When NdNi2Sb2 (#129) is calculated with HSEsol, the near-Fermi-level density of states (DOS, window half-width ≈ 0.2 eV) is 1.054 states/eV per atom, the near-E_F spin polarization is 59.98 % and the largest local spin magnetic moment μ_spin is 3.431 Bohr magnetons.

We ran rVV10 on InGa5Te3Se3 (#8) and found that its mean atomic volume is 29.3 A^3/atom.

We ran HSEsol on Re substituting for Ir in IrO2 (P42/mnm) (1 in 8) and found that its largest local spin magnetic moment μ_spin is 0.651 Bohr magnetons.

When the (100) surface of CaCo2P2 (P4/nmm) (15.4 Å film) is calculated with SevenNet-l3i5 (machine-learned potential), the surface energy per unit area is 1.09 J/m².

When a (100) slab of CoAu2Zn5 (#139) (7.9 Å film) is calculated with HSEsol (remark: doubtful: it includes the strain energy of another functional's geometry), the surface energy per unit area is 1.31 J/m².

When substitutional Cd on the Ga site in ScGaAl (#187) (1 in 12) is calculated with r2SCAN (remark: doubtful), the near-Fermi-level density of states (DOS, window half-width ≈ 0.4 eV) is 0.351 states/eV per atom.

We ran PBEsol on Y2Fe3Si (#194) and found that its near-Fermi-level density of states (DOS, window half-width ≈ 0.4 eV) is 0.876 states/eV per atom, its near-E_F spin polarization is -20.80 % and its largest local spin magnetic moment μ_spin is 1.586 Bohr magnetons.

We ran r2SCAN on CaY2AlO (P4/mmm) and found that its lattice constant a is 4.750 Å and its lattice constant c is 4.712 Å.

When substitutional Si on the Fe site (site 1 of 2) in triiron tetraoxide (Fe3O4) (#63) (1 in 18) is calculated with r2SCAN (remark: not the ground state; doubtful: the cells may differ in a second way, such as a distortion that only some of them made, so their differences needn't come from the stated change), the near-E_F spin polarization is -97.82 %.

When UCo5Si3 (#123) is calculated with r2SCAN-L, the near-Fermi-level density of states (DOS, window half-width ≈ 0.4 eV) is 0.837 states/eV per atom, the near-E_F spin polarization is 25.21 % and the largest local spin magnetic moment μ_spin is 1.964 Bohr magnetons.

When Zr2TaNb2Fe (C2/m) is calculated with r2SCAN, the mean atomic volume is 18.6 A^3/atom.

We ran HSE06 on a (100) slab of Pd2Au5Ag2 (#12) (8.5 Å film) (remark: doubtful: it includes the strain energy of another functional's geometry) and found that its surface energy per unit area is 1.18 J/m².